formula & system & theory & remark & transition level above valence band of bixbyite In2O3 (+5/0) [eV] \\
\hline
N on O's site with added H near the interface of amorphous Al2O3 on bixbyite In2O3(001) & 7.2 Å into the bixbyite In2O3 from interface 1 & HSE & one site in one model; the passivant doesn't stay bonded at the defect; includes a wider rearrangement of the stack; an unsure charge correction; its depth differs with its charge; this method missed its lab check & 1.36 \\